r2SCAN meta-GGA predicts that an In atom (neighbours O at 2.12, 2.13, 2.14, 2.17 and 2.20 Å; nearest metal Zn at 3.12 Å; 5.33 Å from the defect) at an O vacancy (charge +1; the missing O was bonded to 1 Ga and 2 Zn; nearest metals Ga at 1.9 Å, Zn at 2.3 Å, Zn at 2.3 Å, Zn at 3.1 Å and In at 3.7 Å) in amorphous InGaZnO4 of low density (5.24 g/cm³) (remark: not checked against measurements; a learned potential made the glass; this method's Ga and In couplings were 30 to 70% too small in two measured radicals; the isotropic part lacks core polarization; this form is never the stable one in HSE06) has an isotropic ¹¹⁵In HFCC of 157 MHz, a smallest-magnitude principal value of the ¹¹⁵In hyperfine tensor of 155 MHz, a ¹¹⁵In hyperfine coupling tensor principal component (intermediate in magnitude) of 155 MHz and a largest-magnitude principal value of the ¹¹⁵In hyperfine tensor of 161 MHz.